Task: estimate the r2SCAN+rVV10 result for orthorhombic AlC3N5 [Pnma, orthorhombic].
Answer: ρ 2.58 g/cm³, decomposition energy ΔEd (compound minus competing phases) 81 meV per atom and cohesive energy (E_coh) 5.96 eV atom⁻¹

Task: estimate the HSE06 result for Lu6MgSnO12 [Pa-3] (no spin).
Answer: atomic volume 13.5 Å³/atom

Q: What does r²SCAN give for tetragonal Fe3Ni2CuSi12 [P4/mmm, tetragonal]?
A: The E_form is -0.21 eV atom⁻¹.

Q: What does r²SCAN give for Cu3MoO6 [P-1]?
A: The ρ is 5.43 g/cm³, the decomposition energy ΔEd (compound minus competing phases) is 33 meV per atom and the cohesive energy (E_coh) is 4.70 eV atom⁻¹.

Q: What does PBEsol give for tetragonal Ti4CrGa14Ge [I4/m, tetragonal]?
A: The atomic volume is 15.0 Å³/atom.

Task: estimate the r²SCAN result for orthorhombic LaRuSiO5 [Pbam, orthorhombic].
Answer: net spin moment 0.00 μB/atom

Task: estimate the r2SCAN+DMFT at 600 K with a fixed double counting result for trigonal Nb4Fe7Si [P-3m1, trigonal] (double counting: fixed, bands: r2scan, kelvin: 600).
Answer: magnetic-ion contribution to the states at the poorer edge of the DMFT gap (0 if there is no gap or a wide band sets it) 0.00 %

Task: estimate the r²SCAN result for cubic CoPdCu6 [Fm-3m, cubic].
Answer: ρ 9.43 g/cm³, decomposition energy ΔEd (compound minus competing phases) 79 meV per atom, cohesive energy (E_coh) 4.00 eV atom⁻¹ and density of states at the Fermi energy 0.33 per eV per atom